DFT results

monoclinic Ga5AlAsSb5 in Pm, neutral F interstitial defect, supercell size: 24 atoms by DFT (r2SCAN) (remark: doubtful: the moment doesn't fit the electron count, so bands are partly filled on this k-mesh) => net spin moment of the cell 0.704 μB, largest spin moment on one atom 0.148 μB
monoclinic yttrium nickel fluoride Y2NiF8 in C2/m, neutral vacant F site (next to 1 Ni and 1 Y), supercell size: 33 atoms by PBEsol+U => net spin moment of the cell 5 μB, largest spin moment on one atom 1.794 μB
orthorhombic scandium indium aluminum nitride Sc4In3AlN8 in Pmm2, C-on-N substitution (site 3 of 6), sublattice concentration 1/16 by DFT (r2SCAN) (remark: doubtful) => net spin moment of the cell 0.102 μB, largest spin moment on one atom 0.031 μB
montebrasite (LiHAlPO5), Pb-on-Al substitution (site 1 of 2), sublattice concentration 1/4 by DFT-LDA => net spin moment of the cell 0.950 μB, largest spin moment on one atom 0.238 μB
CrAuF6 in R-3, neutral Cr vacancy, 32-atom cell by r2SCAN+rVV10 => net spin moment of the cell 4 μB, largest spin moment on one atom 2.049 μB
monoclinic magnesium cadmium zinc oxide Mg2CdZn2O5 in C2, neutral vacant Zn site, supercell size: 30 atoms by DFT (r2SCAN) => net spin moment of the cell 2 μB, largest spin moment on one atom 0.377 μB
orthorhombic Y2NCl3 in Pbcn, neutral vacant Cl site (3-fold site), supercell size: 24 atoms by DFT (r2SCAN) => net spin moment of the cell 1 μB, largest spin moment on one atom 0.079 μB
tetragonal SrMoO4, Y-on-Mo substitution, with 12.5% yttrium by DFT-LDA => net spin moment of the cell 3 μB, largest spin moment on one atom 0.625 μB
Cu2ZnSnS4 in I-4, Mo substituting for Sn, 1 in 5 by TASK => net spin moment of the cell 2 μB, largest spin moment on one atom 1.729 μB
orthorhombic potassium gold antimonide K2AuSb in Cmcm, neutral native K interstitial, supercell size: 32 atoms by DD-r2SCANH (remark: doubtful) => net spin moment of the cell 1 μB
MgLa2GeO6 in R-3, Cu substituting for Ge, 1 in 4 by AM05 => net spin moment of the cell 1 μB, largest spin moment on one atom 0.414 μB
La2MoO6 in I41/acd, Pt substituting for Mo, 1 in 4 by BEEF-vdW => net spin moment of the cell 2 μB, largest spin moment on one atom 0.653 μB
hexagonal Mg3BN3 in P6_3/mmc, Au-on-B substitution, sublattice concentration 1/6 by PBEsol+SOC => net spin moment of the cell 1.997 μB, largest spin moment on one atom 0.347 μB, largest orbital moment on one atom, in size 0.067 μB
scheelite-type CaMoO4 in I4_1/a, Al-on-Mo substitution, with 25% aluminum by DFT (PBEsol) => net spin moment of the cell 3 μB, largest spin moment on one atom 0.543 μB
orthorhombic AgC4N3 in Ima2, Hg-on-Ag substitution, sublattice concentration 1/4 by r2SCAN+D3(BJ) => net spin moment of the cell 1 μB, largest spin moment on one atom 0.290 μB
trigonal Cd2Zn4S3Te3 in P3m1, In-on-Cd substitution (next to 3 S and 1 Te), sublattice concentration 1/8 by DFT (PBEsol) (remark: doubtful: the moment doesn't fit the electron count, so bands are partly filled on this k-mesh) => net spin moment of the cell 0.556 μB, largest spin moment on one atom 0.085 μB
tetragonal Ga3Al3N4P2 in P-4m2, C-on-P substitution, sublattice concentration 1/8 by HSE12 (remark: doubtful) => net spin moment of the cell 0.000 μB, largest spin moment on one atom 0.000 μB
Cu2TeCl6, neutral Cu-on-Te antisite defect in a sheet, supercell size: 36 atoms by DFT (r2SCAN) => net spin moment of the cell 1 μB, largest spin moment on one atom 0.581 μB
trigonal uranium vanadium oxide UV2O6 in P-31m, neutral vacant vanadium site, supercell size: 27 atoms by DFT (PBEsol) => net spin moment of the cell 7 μB, largest spin moment on one atom 0.880 μB
tetragonal barium copper gold oxide Ba2CuAuO4 in P4/mmm, neutral native Cu interstitial, supercell size: 32 atoms by BLYP (remark: doubtful) => net spin moment of the cell 0.001 μB
PtGeS2Se in C2/m, P substituting for S (2-fold site), 5% P by MS-PBEl => net spin moment of the cell 1 μB, largest spin moment on one atom 0.341 μB
cubic manganese rhodium boride Mn2Rh6B in Fm-3m, neutral native B interstitial, supercell size: 36 atoms by hybrid DFT (HSE06) (remark: doubtful) => net spin moment of the cell 36.87 μB
hexagonal BaMnCO3F2 in P6_3/m, neutral vacant Mn site, supercell size: 48 atoms by r2SCAN+rVV10 => net spin moment of the cell 23 μB, largest spin moment on one atom 4.182 μB
triclinic Cu2ZrSTe2 in P-1, neutral vacant Te site (4-fold site), supercell size: 24 atoms by DFT-LDA => net spin moment of the cell 0.000 μB, largest spin moment on one atom 0.000 μB